{"compound": "cubic Mo (molybdenum)", "space_group": "Im-3m", "system": "Al_Mo–Cl_Mo defect pair, 108-site supercell", "method": "DFT-r2SCAN", "remark": "not checked against measurements; may not be converged with the k-mesh; only an order of magnitude, with no vibrational entropy", "log₁₀ K_eq for the pairing reaction X + Y ⇌ XY at 100 °C (dilute limit, concentrations normalized per host atom)": 1.0, "log₁₀ K_eq for the pairing reaction X + Y ⇌ XY at 400 °C (dilute limit, concentrations normalized per host atom)": 0.8}
{"compound": "cubic NiAl (nickel monoaluminide)", "space_group": "Pm-3m", "system": "pair of substitutional Mn on the Al site and off-centre substitutional C on the Ni site, CsCl type structure, 108-site supercell", "method": "PBEsol on rescaled r2SCAN geometries", "remark": "not checked against measurements; the lone C has another site of nearly the same energy; may include binding to the vacancy beside C; only an order of magnitude, with no vibrational entropy", "log₁₀ K_eq for the pairing reaction X + Y ⇌ XY at 100 °C (dilute limit, concentrations normalized per host atom)": 12.1, "log₁₀ K_eq for the pairing reaction X + Y ⇌ XY at 400 °C (dilute limit, concentrations normalized per host atom)": 7.1}